Formula, Space group, System, Theory, Remark, Result, measured
Ba2PtSi2O7, P-421m, -, r2SCAN+rVV10, -, density ρ 5.65 g/cc; formation energy with respect to competing phases 136 meV atom⁻¹; cohesive energy Ec 6.03 eV/atom, -
Pb₂GeO₆, No. 150, -, DFT (r2SCAN), -, density ρ 8.81 g/cc; formation energy with respect to competing phases 12 meV atom⁻¹; cohesive energy Ec 4.20 eV/atom, -
Y3O3(O2)2, Cm, -, r2SCAN+rVV10, the magnetic order is undecided, largest site-resolved magnetic moment 0.36 Bohr magnetons; spontaneous magnetization 0.09 T; energy change from FM to the most stable non-FM ordering 0.0 meV per magnetic atom, -
TiAg2Au, P4/nmm, (110) surface, DFT (r2SCAN), -, vacuum work function 4.47 eV, -
VTe₄, No. 124, -, hybrid DFT (HSE06), -, calculated minimum direct energy gap 0.64 eV, -
Sc4HfN5, Immm, "neutral N vacancy, N-rich", DFT (r2SCAN), -, E_f 4.41 eV, -
In₂SbAs, No. 19, -, r2SCAN+rVV10, -, heat of formation -0.20 eV/atom, -
MnIn₁₇Ga₁₈As₃₅Te, No. 6, -, r2SCAN+rVV10, -, largest site-resolved magnetic moment 4.12 Bohr magnetons; spontaneous magnetization 0.00 T; energy change from FM to the most stable non-FM ordering -5 meV per magnetic atom, -
YbY2HfSe6, R3, -, hybrid DFT (HSE06), -, calculated energy gap 1.67 eV, -
Nb₄Al₄Si₄C₁₁, No. 156, Cu in dilute solid solution, DFT (r2SCAN), -, dissolution energy of copper 2.11 eV; solution energy of Cu at the solubility limit 2.27 eV; change in supercell volume due to one Cu atom -0.9 Å3; heat of solution at saturation minus that from the element 0.16 eV, -
PbS (lead(II) sulfide), No. 14, -, r2SCAN+rVV10, -, heat of formation -0.63 eV/atom, "PbS (rock-salt, Fm-3m): formation enthalpy -98 kJ/mol"
AuTa₁₆Mo₇O₄₈, No. 2, -, r2SCAN+U, -, K0 176 GPa, -
InSb₃O₆, No. 2, -, hybrid DFT (HSE06), -, calculated energy gap 3.35 eV, -
Bi₂Sc₃Zr₃N₄, No. 58, -, DFT (r2SCAN), -, K0 145 GPa, -
Pd₂Cd₃, No. 10, -, r2SCAN+rVV10, -, heat of formation -0.38 eV/atom, -
ZnMn₃Sc₈O₁₆, No. 115, (001) surface plane, PET-MAD, -, non-dissociative H₂ adsorption energy for structures optimised and evaluated with a machine-learning interatomic potential -0.07 eV, -
Pt₃Ga₂Si₄, No. 139, -, DFT (r2SCAN), -, magnetic moment 0.00 Bohr magnetons per atom, -
Ti₂Os, No. 164, -, DFT (r2SCAN), -, density ρ 10.37 g/cc; formation energy with respect to competing phases 63 meV atom⁻¹; cohesive energy Ec 6.34 eV/atom; density of states at the Fermi energy 0.87 per eV per atom, -
Ag₃GeO₄, No. 218, -, DFT (r2SCAN), -, atomic volume 13.7 Å^3/atom, -
Sr₂ZrSnSi₂O₁₀, No. 2, -, hybrid DFT (HSE06), -, magnetic moment 0.00 Bohr magnetons per atom, -
GaAl₄N₅, No. 4, -, r2SCAN+rVV10, -, K0 210 GPa, -
ThNi₅, No. 191, -, "r2SCAN, harmonic", -, "lowest Γ-point optical phonon frequency (r2SCAN, negative if imaginary) 66 1/cm; highest zone-centre mode frequency from r²SCAN, neglecting LO–TO splitting 308 1/cm; lowest wavenumber of the cell-doubling phonons calculated with r2SCAN (negative if imaginary) 49 1/cm; phonon ω_min (r2SCAN, negative if imaginary, else 0) 0 1/cm; r²SCAN maximum phonon frequency ω_max 333 1/cm; centre of gravity of the r²SCAN vibrational density of states 173 1/cm", -
YSc₃S₆, No. 206, -, DFT (r2SCAN), -, calculated energy gap 1.88 eV, -
KSiTe, Fm-3, -, hybrid DFT (HSE06), -, calculated minimum direct energy gap 1.27 eV; calculated electronic band gap Eg with SOC included 1.20 eV, -
WMo₂O₆, No. 136, -, r2SCAN+U, -, heat of formation -2.10 eV/atom, -
Na₃MnO₄, No. 31, -, DFT (r2SCAN), -, density ρ 2.70 g/cc; formation energy with respect to competing phases -51 meV atom⁻¹; cohesive energy Ec 4.08 eV/atom, -
ErCuZn₂O₄, No. 164, -, DFT (r2SCAN), -, density ρ 6.70 g/cc; formation energy with respect to competing phases 33 meV atom⁻¹, -
Li₂PbO₃ (lithium metaplumbate), No. 12, -, G0W0@r2SCAN (with r2SCAN's spin-orbit coupling added), -, calculated spin-orbit-corrected G0W0 minimum direct gap 3.55 eV; calculated energy difference between the lowest direct and fundamental quasiparticle gaps (G₀W₀ including spin–orbit coupling) 0.16 eV, -
SrLa2Cu2ZnTe3Se3, Cm, -, DD-RSH-CAM with spin-orbit coupling, -, "calculated bandgap difference (lowest direct − fundamental, DD-RSH-CAM) 0.55 eV", -
Li₂AgI₃, No. 12, -, hybrid DFT (HSE06), -, calculated minimum direct energy gap 3.61 eV, -
(AsH3)(As4S4), P1, -, r2SCAN+rVV10, -, heat of formation -0.04 eV/atom, -
USc₆C₆, No. 148, -, DFT (r2SCAN), -, atomic volume 14.7 Å^3/atom, -